DFT results

r2SCAN+rVV10 with HSE06 band edges run on C15H13ClN2O2S (space group P-1), point defect V_H, 2i position, fractional coordinates 0.37, 0.48, 0.38 (remark: further charges may be stable) finished: (−/0) charge transition level above the VBM = 1.11 eV, (−/0) charge transition level below the CBM = 1.96 eV
r2SCAN meta-GGA run on YbSn (space group P4/mmm), (100) surface, ending in half a plane of Sn over Yb finished: surface formation energy = 0.96 J m⁻²
r2SCAN+rVV10 with HSE06 band edges run on AgBa2Sb (space group Fm-3m), point defect Sn_Sb, optimal growth conditions for forming the defect finished: defect formation energy E^f for a mid-gap Fermi level = 0.18 eV
r2SCAN+rVV10 with HSE06 band edges run on DyKS2 (space group R-3m), point defect V_K finished: N_unpaired (q = +1) = 0.00, N_unpaired (q = 0) = 1, N_unpaired (q = -1) = 0.00
r2SCAN with HSE06 band edges run on Sr3Sc2O6 (space group I4/mmm), Li on Sr's site, site 4e at 0 0 0.18 (remark: further charges may be stable) finished: free-to-bound emission linewidth at 300 K (electron capture in charge state 0) = 0.61 eV
r2SCAN on a learned potential's paths run on Cu2O (space group Pn-3m), migration of the copper interstitial, ion charge: 1, path: the easiest finished: barrier height for migration = 0.42 eV
r2SCAN meta-GGA run on Ni9Mg2Y (space group R-3m), point defect V_Y^{0}, μ_Y at the Y-rich limit finished: unrelaxed E_form = 4.98 eV, net moment change = 2.4 μB
HSE06 hybrid DFT run on SnZnAg2S4 (space group I-42m), (110) surface plane, terminated by half a layer of Ag2S2 over ZnSnS2, from the bulk band edges finished: CBM depth below vacuum = 5.27 eV
r2SCAN with HSE06 band edges run on AlGa3N4 (space group Pm), point defect Mg_Al, optimal growth conditions for forming the defect (remark: further charges may be stable) finished: defect formation energy E^f for a mid-gap Fermi level = 0.75 eV
r2SCAN with HSE06 band edges run on PbFCl-type NdSF, point defect V_Nd (remark: further charges may be stable; 4f levels left out) finished: (−/+) charge transition level above the VBM = 1.03 eV, (−/+) charge transition level below the CBM = 1.13 eV, (2−/−) charge transition level above the VBM = 1.18 eV, (2−/−) charge transition level below the CBM = 0.98 eV, (3−/2−) charge transition level above the VBM = 1.24 eV, (3−/2−) charge transition level below the CBM = 0.92 eV
r2SCAN meta-GGA run on Pd20Y3P6 (space group Fm-3m), (110) surface plane, terminated by Pd over Pd2P2, 4 Pd and Y3Pd6P2 finished: shift of the outer Pd atoms toward the vacuum, relative to the slab midplane = -0.20 angstrom
HSE06 hybrid DFT run on GaN, (Li_Ga–Al_Ga) defect complex finished: E_bind (Al_Ga^{0} + Li_Ga^{+} → (Al_Ga–Li_Ga)^{+}, positive if bound) = 0.03 eV, E_bind (Al_Ga^{0} + Li_Ga^{0} → (Al_Ga–Li_Ga)^{0}, positive if bound) = 0.04 eV, E_bind (Al_Ga^{0} + Li_Ga^{-} → (Al_Ga–Li_Ga)^{-}, positive if bound) = 0.04 eV, E_bind (Al_Ga^{0} + Li_Ga^{2-} → (Al_Ga–Li_Ga)^{2-}, positive if bound) = 0.05 eV
HSE06 hybrid DFT run on InKBr3 (space group P-3), point defect Se_Br, at (x, y, z) = (0.09, 0.39, 0.12), Wyckoff 6g finished: (2+/3+) charge transition level above the VBM = 0.41 eV, (2+/3+) charge transition level below the CBM = 2.91 eV, (+/2+) charge transition level above the VBM = 0.53 eV, (+/2+) charge transition level below the CBM = 2.79 eV, (−/+) charge transition level above the VBM = 1.64 eV, (−/+) charge transition level below the CBM = 1.68 eV
r2SCAN with HSE06 band edges run on Sn4Zn3BaO12 (space group Im-3), point defect Li_Zn, optimal growth conditions for forming the defect finished: defect formation energy E^f for a mid-gap Fermi level = 1.19 eV
PBE0 run on sapphire (Al2O3), (V_Al–Y_Al) defect complex (remark: Y_Al–v_Al can rearrange into a lower defect) finished: metastable (2−/−) charge transition level above the VBM = 2.38 eV, metastable (3−/2−) charge transition level above the VBM = 2.33 eV
HSE06 hybrid DFT run on AgAuCl4 (space group C2/c), (001) surface, ending in half a plane of Ag over Cl, from the bulk band edges finished: CBM depth below vacuum = 5.82 eV
r2SCAN meta-GGA run on Ru7W (space group P-6m2), Ru–W exchange defect, charge: 0 finished: energy cost of swapping two nearby atoms = 0.14 eV
HSE06 hybrid DFT run on ZnMgSi2P4 (space group I-4), (110) surface plane, terminated by P over ZnSi, from the bulk band edges finished: CBM depth below vacuum = 4.14 eV
r2SCAN+U run on double perovskite MnNiBi2O6 (space group P21/c), (010) surface plane, terminated by O over O finished: surface formation energy = 1.02 J m⁻²
HSE06 hybrid DFT run on SnSSe (62.5% Se) (space group Pnma), random-alloy phase finished: bandgap calculated with spin–orbit coupling (SOC) = 1.08 eV, calculated minimum direct energy gap = 1.37 eV, calculated bowing parameter b of the energy gap = -0.03 eV
r2SCAN+rVV10 run on AuPd2F6 (space group C2/m) finished: E_above_hull = 150 meV/atom, cohesive energy (E_coh) = 3.19 eV per atom, mass per unit volume = 6.32 g/cm3, spin-orbit-corrected formation energy per atom = -1.188 eV per atom
r2SCAN+rVV10 run on Nb2AuSe6 (space group C2/m) finished: center-to-center distance between adjacent layers in the bulk = 6.21 angstrom, closest interlayer contact distance = 3.56 angstrom
r2SCAN+U run on FeAlO5P (space group P21/c), (001) surface plane, terminated by O over half a layer of O and FeO2, from the bulk band edges finished: CBM depth below vacuum = 3.25 eV
r2SCAN meta-GGA run on ZnCu2SiSe3S (space group Cm), (11-1) surface plane, terminated by Cu over Se, from the bulk band edges finished: CBM depth below vacuum = 4.39 eV